Computed values

Crystal, Space group, Theory, Theoretical least direct gap [eV]
FeHMnO3, Pna21, r²SCAN+U+rVV10, 1.18